{"compound": "Tl24CaZn7Cl40", "space_group": "I-4m2", "method": "HSEsol", "enthalpy of formation [eV atom⁻¹]": -1.2}